amorphous InGaZnO4 (cooled at 270 K/ps), O atom (neighbours Ga at 1.89 Å (which has 4 O), Ga at 1.97 Å (4 O), In at 2.16 Å (4 O); 2.27 Å from the defect) at an O vacancy (charge +2; the missing O was bonded to 2 In and 1 Ga; nearest metals Ga at 2.1 Å, In at 2.4 Å, In at 2.8 Å, Ga at 3.5 Å and In at 3.8 Å), 1 eV broadening, energy scale calibrated to ZnO's measured peak by r2SCAN with half a core hole (remark: not checked against measurements; a learned potential made the glass; includes a lasting rearrangement of the glass) -> peak cross-section of the O K-edge absorption (1st of 3 peaks) 1.13 Mb, peak cross-section of the O K-edge absorption (2nd of 3 peaks) 0.70 Mb, peak cross-section of the O K-edge absorption (3rd of 3 peaks) 0.59 Mb
a-In-Ga-O (cation ratio In:Ga = 2:1), O atom (neighbours In at 2.06 Å (which has 5 O), In at 2.11 Å (5 O), In at 2.15 Å (5 O)), defect-free, quenched sample 6, 1 eV broadening, energy scale calibrated to ZnO's measured peak by r2SCAN with half a core hole (remark: not checked against measurements; a learned potential made the glass) -> peak cross-section of the O K-edge absorption (1st of 2 peaks) 1.19 Mb, peak cross-section of the O K-edge absorption (2nd of 2 peaks) 0.70 Mb
a-Ga-Zn-O (cation ratio Ga:Zn = 2:1), mean spectrum of 64 random O atoms, defect-free, 1 eV broadening, energy scale calibrated to ZnO's measured peak by r2SCAN with a full core hole (remark: not checked against measurements; a learned potential made the glass) -> peak cross-section of the O K-edge absorption (the only peak) 1.09 Mb
amorphous In-Ga oxide (In:Ga = 1:2), O atom (neighbours Ga at 1.79 Å (which has 4 O), Ga at 1.97 Å (5 O), In at 2.11 Å (6 O)), defect-free, quenched sample 7, 1 eV broadening, energy scale calibrated to ZnO's measured peak by LAK with a full core hole on r2SCAN geometries (remark: not checked against measurements; a learned potential made the glass) -> peak cross-section of the O K-edge absorption (1st of 4 peaks) 1.14 Mb, peak cross-section of the O K-edge absorption (2nd of 4 peaks) 0.89 Mb, peak cross-section of the O K-edge absorption (3rd of 4 peaks) 0.68 Mb, peak cross-section of the O K-edge absorption (4th of 4 peaks) 0.42 Mb
amorphous In-Ga oxide (In:Ga = 1:5), O atom (neighbours Ga at 1.83 Å (which has 4 O), Ga at 1.87 Å (4 O), Ga at 1.87 Å (4 O)), defect-free, quenched sample 8, 1 eV broadening, energy scale calibrated to ZnO's measured peak by LAK with a full core hole on r2SCAN geometries (remark: not checked against measurements; a learned potential made the glass) -> peak cross-section of the O K-edge absorption (the only peak) 1.11 Mb